DFT-PBE run on tetragonal FeGa₂ [P4/mmm], on the lattice of FeSi2 finished: net magnetic moment = 0.15 μB per atom
DFT-PBEsol run on MnAl2TiO6 [R3], on the lattice of MnNi2TiO6 finished: net magnetic moment = 0.50 μB per atom